Simulation summary

At the optB86b-vdW level, the (110) facet of chalcopyrite CuInTe$_2$ (8.7 Å film) shows an EA of 4.08 eV. According to GGA-PBEsol, the (010) facet of C1 N4 Si2 (No. 11) (5.5 Å film) has an EA of 3.69 eV. According to WC, the (11$\bar{2}$0) facet of Cd1 Se1 Te1 Zn1 (No. 160) (8.8 Å film) has an EA of 3.84 eV. According to RPBE+D3, the (10$\bar{1}$0) facet of 4H-SiC (10.7 Å film, hydrogen-capped) has an EA of 2.36 eV. At the GGA-PBE level, the (010) facet of Al1 As1 Ga2 Sb2 (No. 44) (8.6 Å film) shows an EA of 3.92 eV. When CuSbSe2 (Pnma) is measured, the electron affinity is 3.84 eV (hydrazine solution-processed film, from valence band edge plus gap). At the GGA-PBE level, the (010) surface of příbramite (CuSbSe2) (Pnma) (6.1 Å film) shows an EA of 4.20 eV. According to GGA-PBE, the (001) facet of rock-salt CaS (No. 225) (8.5 Å film) has an EA of 2.29 eV. According to HSE06@PBE, the (11-20) surface of MgZn2Te3 (P3m1) (6.5 Å film) has an EA of 3.31 eV. According to HSE06@PBE, a 2D sheet of Ge2 S1 Se1 (No. 11) (3 layers) has an EA of 3.35 eV. According to PBE+D3(BJ), the (11$\bar{2}$0) facet of CuPt-ordered InGaAs$_2$ (6.2 Å film) has an EA of 4.56 eV. At the PBEsol+D3(BJ) level, a 2D sheet of Sb2 Te3 (No. 62) (1 layer) shows an EA of 4.11 eV. According to GGA-PBEsol, the (11$\bar{2}$0) facet of Al3 Ga1 O6 (No. 148) (4.8 Å film) has an EA of 4.02 eV. According to HSE, a 2D sheet of Bi1 Sb1 Se1 Te2 (No. 160) (1 layer) (remark: doubtful) has an EA of 4.31 eV. At the SCAN level, the (001) facet of Ga2 Ge2 O7 (No. 15) (4.6 Å film) shows an EA of 4.11 eV. According to GGA-PBEsol, the (11$\bar{2}$0) facet of Al1 In1 O3 (No. 160) (6.5 Å film) has an EA of 4.85 eV. At the GGA-PBEsol level, the (11$\bar{2}$0) facet of Al1 Mg1 O4 Sc1 (No. 160) (8.1 Å film) shows an EA of 2.03 eV. According to r²SCAN, the (110) facet of chalcopyrite ZnSnAs$_2$ (8.3 Å film) has an EA of 4.41 eV. Experimentally, Al2O3 (phase not stated) has an electron affinity of 1.35 eV. At the LDA level, the (100) facet of theta-Al$_2$O$_3$ (No. 12) (17.4 Å film) shows an EA of 2.96 eV. According to r²SCAN, the (010) facet of Ga1 In1 N2 (No. 166) (9.5 Å film) has an EA of 4.76 eV. At the LDA level, the (11$\bar{2}$0) facet of Al1 As1 B1 N1 (No. 160) (8.1 Å film) shows an EA of 4.38 eV. According to GGA-PBE, the (11$\bar{2}$0) facet of Al2 In3 P5 (No. 160) (4.0 Å film) has an EA of 3.53 eV. According to HSE, the (100) facet of Al3 In2 P5 (No. 44) (6.0 Å film) has an EA of 4.73 eV. At the PBE+D3(BJ) level, the (11-20) surface of ZnHgSSe (P3m1) (8.3 Å film) shows an EA of 4.51 eV. Experimentally, ZnSe (F-43m) has an electron affinity of 4.09 eV (approximate value). At the HSE06@PBE level, the (11$\bar{2}$0) facet of 2H-ZnSe (6.0 Å film) shows an EA of 3.26 eV.